Within DD-r2SCAN, interstitial H in HfO2 [Pca21] (in its lowest form at each charge) (remark: not checked against measurements) is found to have a lowest of the three principal elastic dipole components, charge +1, Fermi level pinned to the VBM (positive = lattice dilation) of -2.1 eV, a middle principal elastic dipole moment at charge +1, Fermi level at VBM (sign convention: positive expands the crystal) of 3.4 eV and a P$_{max}$(q = +1, E$_{F}$ = E$_{VBM}$), largest eigenvalue of the elastic dipole tensor (positive = expansion) of 5.3 eV.
Within r2SCAN meta-GGA, interstitial Cu in θ-Al2O3 [C2/m] (in the lowest form on its migration path) (remark: not checked against measurements) is found to have a lowest of the three principal elastic dipole components, charge +1, Fermi level pinned to the VBM (positive = lattice dilation) of 10.4 eV, a middle principal elastic dipole moment at charge +1, Fermi level at VBM (sign convention: positive expands the crystal) of 12.3 eV and a P$_{max}$(q = +1, E$_{F}$ = E$_{VBM}$), largest eigenvalue of the elastic dipole tensor (positive = expansion) of 20.7 eV.
The F–vacancy complex ($\mathrm{F_{O}}$–$\mathrm{V_{Zr}}$) in ordered Hf$_{0.5}$Zr$_{0.5}$O$_{2}$ [Pc, no. 7] (an ordered alloy, in its lowest form at each charge) was studied in HSE06 hybrid DFT (remark: not checked against measurements), where its lowest of the three principal elastic dipole components, charge -1, Fermi level pinned to the VBM (positive = lattice dilation) equals -2.2 eV, its middle principal elastic dipole moment at charge -1, Fermi level at VBM (sign convention: positive expands the crystal) equals 7.8 eV and its P$_{max}$(q = -1, E$_{F}$ = E$_{VBM}$), largest eigenvalue of the elastic dipole tensor (positive = expansion) equals 15.3 eV.
An interstitial Sb atom in Ge (in the lowest form on its migration path) was studied in GGA-PBEsol (remark: a rival form or path lies close; the same calculation in r2SCAN missed its lab check), where its lowest of the three principal elastic dipole components, charge +1, Fermi level pinned to the VBM (positive = lattice dilation) equals 13.1 eV, its middle principal elastic dipole moment at charge +1, Fermi level at VBM (sign convention: positive expands the crystal) equals 13.7 eV and its P$_{max}$(q = +1, E$_{F}$ = E$_{VBM}$), largest eigenvalue of the elastic dipole tensor (positive = expansion) equals 16.3 eV.
Within GGA-PBEsol, an interstitial H atom in hexagonal La$_{2}$O$_{3}$ [P-3m1, no. 164] (in the lowest form on its migration path) (remark: not checked against measurements) is found to have a lowest of the three principal elastic dipole components, charge -1, Fermi level pinned to the VBM (positive = lattice dilation) of 0.8 eV, a middle principal elastic dipole moment at charge -1, Fermi level at VBM (sign convention: positive expands the crystal) of 4.1 eV and a P$_{max}$(q = -1, E$_{F}$ = E$_{VBM}$), largest eigenvalue of the elastic dipole tensor (positive = expansion) of 4.1 eV.
Within HSEsol, Si-site Zn in α-quartz SiO$_{2}$ [P3$_{2}$21, no. 154] (in its lowest form at each charge) (remark: depends on the cell's size; not checked against measurements) is found to have a minimum principal component of the elastic dipole tensor for q = 0 (positive = expansive) of -10.2 eV, an intermediate eigenvalue of the elastic dipole tensor in charge state 0 (positive for lattice expansion) of 7.3 eV and a P$_{1}$ in the 0 charge state (elastic dipole principal values ordered P$_{1}$ ≥ P$_{2}$ ≥ P$_{3}$, positive for dilatation of the crystal) of 16.3 eV.
Within r2SCAN meta-GGA, an interstitial B atom in TiN (in the lowest form on its migration path) (remark: a rival form or path lies close; not checked against measurements) is found to have an algebraically smallest eigenvalue of P$_{ij}$, the elastic dipole tensor (positive if the crystal expands) of 10.9 eV, a middle principal value of the elastic dipole tensor P$_{ij}$ (positive = expands the crystal) of 10.9 eV and a largest eigenvalue of the defect force-dipole tensor (positive when the defect expands the lattice) of 26.8 eV.
Al-site Tc in AlN (in its lowest form at each charge) was studied in HSE06 hybrid DFT (remark: not checked against measurements), where its lowest of the three principal elastic dipole components, charge +2, Fermi level pinned to the VBM (positive = lattice dilation) equals 0.9 eV, its middle principal elastic dipole moment at charge +2, Fermi level at VBM (sign convention: positive expands the crystal) equals 0.9 eV and its P$_{max}$(q = +2, E$_{F}$ = E$_{VBM}$), largest eigenvalue of the elastic dipole tensor (positive = expansion) equals 14.2 eV.
Within DD-r2SCAN, Ga-site Li in monoclinic Ga$_{2}$O$_{3}$ (in its lowest form at each charge) (remark: the supercell may bias an open shell's anisotropy; not checked against measurements) is found to have a minimum principal component of the elastic dipole tensor for q = 0 (positive = expansive) of 1.3 eV, an intermediate eigenvalue of the elastic dipole tensor in charge state 0 (positive for lattice expansion) of 2.3 eV and a P$_{1}$ in the 0 charge state (elastic dipole principal values ordered P$_{1}$ ≥ P$_{2}$ ≥ P$_{3}$, positive for dilatation of the crystal) of 5.1 eV.
Within DD-r2SCAN, the Sb–F complex ($\mathrm{Sb_{Si}}$–$\mathrm{F_{i}}$) in zincblende Si$_{0.5}$Ge$_{0.5}$ (an ordered alloy, in its lowest form at each charge) (remark: not checked against measurements) is found to have a minimum principal component of the elastic dipole tensor for q = 0 (positive = expansive) of 8.0 eV, an intermediate eigenvalue of the elastic dipole tensor in charge state 0 (positive for lattice expansion) of 10.8 eV and a P$_{1}$ in the 0 charge state (elastic dipole principal values ordered P$_{1}$ ≥ P$_{2}$ ≥ P$_{3}$, positive for dilatation of the crystal) of 11.7 eV.
The C–N complex ($\mathrm{C_{Si}}$–$\mathrm{N_{i}}$) in Si (in its lowest form at each charge) was studied in HSE06 hybrid DFT, where its lowest of the three principal elastic dipole components, charge -1, Fermi level pinned to the VBM (positive = lattice dilation) equals -15.7 eV, its middle principal elastic dipole moment at charge -1, Fermi level at VBM (sign convention: positive expands the crystal) equals -15.0 eV and its P$_{max}$(q = -1, E$_{F}$ = E$_{VBM}$), largest eigenvalue of the elastic dipole tensor (positive = expansion) equals 2.2 eV.
Within r2SCAN meta-GGA, an interstitial Cl atom in cubic BAs (in the lowest form on its migration path) (remark: not checked against measurements) is found to have a lowest of the three principal elastic dipole components, charge +1, Fermi level pinned to the VBM (positive = lattice dilation) of 8.5 eV, a middle principal elastic dipole moment at charge +1, Fermi level at VBM (sign convention: positive expands the crystal) of 12.0 eV and a P$_{max}$(q = +1, E$_{F}$ = E$_{VBM}$), largest eigenvalue of the elastic dipole tensor (positive = expansion) of 44.3 eV.
Si-site Pt in β-Si$_{3}$N$_{4}$ [P6$_{3}$/m, no. 176] (in its lowest form at each charge) was studied in HSE06 hybrid DFT (remark: the supercell may bias an open shell's anisotropy; not checked against measurements), where its lowest of the three principal elastic dipole components, charge -1, Fermi level pinned to the VBM (positive = lattice dilation) equals -0.7 eV, its middle principal elastic dipole moment at charge -1, Fermi level at VBM (sign convention: positive expands the crystal) equals 13.3 eV and its P$_{max}$(q = -1, E$_{F}$ = E$_{VBM}$), largest eigenvalue of the elastic dipole tensor (positive = expansion) equals 24.5 eV.
Within r2SCAN meta-GGA, O-site P in InGaZnO$_{4}$ [P2/m, no. 10] (with its cations ordered, in its lowest form at each charge) (remark: not checked against measurements) is found to have a lowest of the three principal elastic dipole components, charge -1, Fermi level pinned to the VBM (positive = lattice dilation) of 16.9 eV, a middle principal elastic dipole moment at charge -1, Fermi level at VBM (sign convention: positive expands the crystal) of 18.4 eV and a P$_{max}$(q = -1, E$_{F}$ = E$_{VBM}$), largest eigenvalue of the elastic dipole tensor (positive = expansion) of 19.1 eV.
Al-site Ir in L12 Al$_{3}$Sc [Pm-3m, no. 221] was studied in RPBE (remark: not checked against measurements), where its algebraically smallest eigenvalue of P$_{ij}$, the elastic dipole tensor (positive if the crystal expands) equals -3.8 eV, its middle principal value of the elastic dipole tensor P$_{ij}$ (positive = expands the crystal) equals -1.2 eV and its largest eigenvalue of the defect force-dipole tensor (positive when the defect expands the lattice) equals -1.2 eV.
Within DD-r2SCAN, Si-site Ta in 4H-SiC (in its lowest form at each charge) (remark: not checked against measurements) is found to have a lowest of the three principal elastic dipole components, charge -1, Fermi level pinned to the VBM (positive = lattice dilation) of 8.6 eV, a middle principal elastic dipole moment at charge -1, Fermi level at VBM (sign convention: positive expands the crystal) of 16.6 eV and a P$_{max}$(q = -1, E$_{F}$ = E$_{VBM}$), largest eigenvalue of the elastic dipole tensor (positive = expansion) of 16.6 eV.
Hf-site Bi in zircon-type HfSiO$_{4}$ (in its lowest form at each charge) was studied in HSE06 hybrid DFT (remark: not checked against measurements), where its lowest of the three principal elastic dipole components, charge +1, Fermi level pinned to the VBM (positive = lattice dilation) equals 1.6 eV, its middle principal elastic dipole moment at charge +1, Fermi level at VBM (sign convention: positive expands the crystal) equals 1.6 eV and its P$_{max}$(q = +1, E$_{F}$ = E$_{VBM}$), largest eigenvalue of the elastic dipole tensor (positive = expansion) equals 4.4 eV.
Ga-site Ti in GaN (in its lowest form at each charge) was studied in r2SCAN meta-GGA (remark: not checked against measurements), where its lowest of the three principal elastic dipole components, charge +1, Fermi level pinned to the VBM (positive = lattice dilation) equals -0.6 eV, its middle principal elastic dipole moment at charge +1, Fermi level at VBM (sign convention: positive expands the crystal) equals 4.2 eV and its P$_{max}$(q = +1, E$_{F}$ = E$_{VBM}$), largest eigenvalue of the elastic dipole tensor (positive = expansion) equals 4.2 eV.
Ru at a substitutional site in α-Co was studied in RPBE (remark: this method missed its lab check), where its algebraically smallest eigenvalue of P$_{ij}$, the elastic dipole tensor (positive if the crystal expands) equals 4.1 eV, its middle principal value of the elastic dipole tensor P$_{ij}$ (positive = expands the crystal) equals 4.7 eV and its largest eigenvalue of the defect force-dipole tensor (positive when the defect expands the lattice) equals 4.7 eV.
Within r2SCAN meta-GGA, an interstitial As atom in baddeleyite (ZrO$_{2}$) (in the lowest form on its migration path) (remark: not checked against measurements) is found to have a lowest of the three principal elastic dipole components, charge -1, Fermi level pinned to the VBM (positive = lattice dilation) of 7.7 eV, a middle principal elastic dipole moment at charge -1, Fermi level at VBM (sign convention: positive expands the crystal) of 17.2 eV and a P$_{max}$(q = -1, E$_{F}$ = E$_{VBM}$), largest eigenvalue of the elastic dipole tensor (positive = expansion) of 28.1 eV.
O-site C in rutile SnO$_{2}$ [P4$_{2}$/mnm, no. 136] (in its lowest form at each charge) was studied in r2SCAN meta-GGA (remark: the supercell may bias an open shell's anisotropy; not checked against measurements), where its lowest of the three principal elastic dipole components, charge -1, Fermi level pinned to the VBM (positive = lattice dilation) equals 9.9 eV, its middle principal elastic dipole moment at charge -1, Fermi level at VBM (sign convention: positive expands the crystal) equals 10.3 eV and its P$_{max}$(q = -1, E$_{F}$ = E$_{VBM}$), largest eigenvalue of the elastic dipole tensor (positive = expansion) equals 11.4 eV.
Within r2SCAN meta-GGA, an interstitial H atom in CuAu-I ordered In$_{0.5}$Ga$_{0.5}$As (an ordered alloy, in the lowest form on its migration path) (remark: a rival form or path lies close; not checked against measurements) is found to have a lowest of the three principal elastic dipole components, charge +1, Fermi level pinned to the VBM (positive = lattice dilation) of 3.2 eV, a middle principal elastic dipole moment at charge +1, Fermi level at VBM (sign convention: positive expands the crystal) of 5.1 eV and a P$_{max}$(q = +1, E$_{F}$ = E$_{VBM}$), largest eigenvalue of the elastic dipole tensor (positive = expansion) of 9.3 eV.
O-site N in cubic Y$_{2}$O$_{3}$ [Ia-3, no. 206] (in its lowest form at each charge) was studied in DD-r2SCAN (remark: the supercell may bias an open shell's anisotropy; not checked against measurements), where its lowest of the three principal elastic dipole components, charge +2, Fermi level pinned to the VBM (positive = lattice dilation) equals -0.5 eV, its middle principal elastic dipole moment at charge +2, Fermi level at VBM (sign convention: positive expands the crystal) equals 4.5 eV and its P$_{max}$(q = +2, E$_{F}$ = E$_{VBM}$), largest eigenvalue of the elastic dipole tensor (positive = expansion) equals 10.8 eV.
Hf on Ge's site in rutile GeO2 [P42/mnm] (in its lowest form at each charge) was studied in HSE06 hybrid DFT (remark: not checked against measurements), where its minimum principal component of the elastic dipole tensor for q = 0 (positive = expansive) equals 10.8 eV, its intermediate eigenvalue of the elastic dipole tensor in charge state 0 (positive for lattice expansion) equals 18.2 eV and its P$_{1}$ in the 0 charge state (elastic dipole principal values ordered P$_{1}$ ≥ P$_{2}$ ≥ P$_{3}$, positive for dilatation of the crystal) equals 22.1 eV.